When Rb4TiO4 [C2/c] is calculated with HSE, the theoretical bandgap is 4.21 eV.
When K2Mo3S4 [R-3] is calculated with HSE, the theoretical bandgap is 0.81 eV.
We ran DD-RSH-CAM with spin-orbit coupling on LiAl2TaW2N6 [Cmc2_1] and found that its theoretical bandgap is 1.05 eV.
We ran r²SCAN on Ta2FeCo5B2 [P4/mbm] and found that its theoretical bandgap is 0.00 eV.
When Sc2Nb2AlC2Cl [P6_3/mmc] is calculated with GGA-PBEsol, the theoretical bandgap is 0.00 eV.
We ran r²SCAN on NiIrGe2 [C2/m] and found that its theoretical bandgap is 0.00 eV.
When Si9O17 [Immm] is calculated with HSE, the theoretical bandgap is 6.89 eV.
When CuMgBeInTe4 [I-4] is calculated with HSE, the theoretical bandgap is 1.90 eV.
When sodium peroxide (Na2O2) [Cmce] is calculated with HSE, the theoretical bandgap is 4.45 eV.
When LiAgF4 [P21/c] is calculated with HSE, the theoretical bandgap is 3.18 eV.
We ran r2SCAN+rVV10 on MnW17S36 [Amm2] and found that its theoretical bandgap is 0.28 eV.
When Ge2O3 [R-3] is calculated with r²SCAN, the theoretical bandgap is 3.50 eV.
We ran r²SCAN on Hf5Nb13Sn8C12 [P2/m] (without spin polarization) and found that its theoretical bandgap is 0.00 eV.
We ran HSE on Cs2MnSe2 [Ibam] and found that its theoretical bandgap is 2.22 eV.
When Ga8Al7PbAs16 [Fmm2] is calculated with r²SCAN, the theoretical bandgap is 0.79 eV.
We ran HSE on ordered inverse spinel zinc orthostannate [P4_122] and found that its theoretical bandgap is 3.28 eV.
When BaPbGaTaO6 [F-43m] is calculated with DD-r2SCANH with spin-orbit coupling, the theoretical bandgap is 4.97 eV.
When AgGaSi3H2Br3 [P-1] is calculated with HSE, the theoretical bandgap is 2.73 eV.
When La8Ga16O35Se [C2/m] (start: r²SCAN) is calculated with GW (G0W0 from r2SCAN), the theoretical bandgap is 4.47 eV.
When SrCa2O3 [P-3m1] is calculated with HSE, the theoretical bandgap is 5.00 eV.
We ran GGA-PBEsol on KMn8O16 [P4/n] and found that its theoretical bandgap is 0.00 eV.
When Mg2Al2O5 [Pmma] is calculated with HSE, the theoretical bandgap is 5.96 eV.
We ran HSE on CsGaPo2 [I4/mcm] and found that its theoretical bandgap is 1.32 eV.
When Rh16(BO3)15(NO3) [R3] is calculated with B3LYP, the theoretical bandgap is 2.72 eV.
We ran HSE on Si3O6S [P2_1] and found that its theoretical bandgap is 3.38 eV.
We ran r2SCAN+rVV10 on LiVO2(OH)2 [P2_1] and found that its theoretical bandgap is 3.00 eV.
When HgZnSn2P4 [I-42m] is calculated with HSE, the theoretical bandgap is 0.77 eV.
We ran HSE on Sr16Ti15TeO48 [R3m] (without spin polarization) and found that its theoretical bandgap is 1.94 eV.
We ran r2SCANh on PbZn15Sn16O48 [R3] and found that its theoretical bandgap is 1.65 eV.
Experimentally, SiO2 (P3221) has a band gap of 9.0 eV (quartz, approximate). When quartz (silicon dioxide) [P3_221] is calculated with DD-r2SCANH, the theoretical bandgap is 10.52 eV.
When CuAlTeS [Pmc21] is calculated with r²SCAN, the theoretical bandgap is 0.70 eV.
When Mg5Zn2O7 [C2/m] is calculated with HSE, the theoretical bandgap is 5.08 eV.